Computed values

- (100)-oriented TiW3N4 surface in Imm2, orthorhombic, 4.3 Å film: r²SCAN surface energy 2.8 J/m²
- Ni2AuZn in P4/mmm, tetragonal, neutral Zn_{Au} defect, 32-atom cell: PBEsol+DMFT largest lasting moment of a d shell in the paramagnet 0.241 μB, largest instantaneous moment of a d shell 0.975 μB
- (010)-oriented SiGe2N4 surface in P21/m, monoclinic, 4.5 Å film: optB86b-vdW (remark: doubtful: it includes the strain energy of another functional's geometry) surface energy 2.6 J/m²
- Mn3Rh2Se8 in C2/m, monoclinic, Ir_{Rh} defect, 1 in 4: r²SCAN (remark: not the ground state) lattice constant a 12.62 Å, lattice constant b 7.299 Å, lattice constant c 6.539 Å, mean distance from the doped site to its 6 nearest neighbours 2.504 Å, change in volume per atom 0.300 %
- (11-20)-oriented ZnInPS surface in R3m, rhombohedral, 8.0 Å film: HISS (remark: doubtful: it includes the strain energy of another functional's geometry) surface energy 0.6 J/m²
- MoVS3Se, I substituting for S (site 2 of 3) in a sheet, 5.56% I: r²SCAN+SOC density of states within about 0.4 eV of the Fermi level 0.457 states/eV per atom
- Ac2S2Te in P-3m1, (11-20) surface, 9.7 Å film: r²SCAN ionization energy 4.6 eV
- (101)-oriented Sc4HfPd5 surface in P4/mmm, tetragonal, 12.8 Å film: HSE density of states within about 0.2 eV of the Fermi level 0.501 states/eV per atom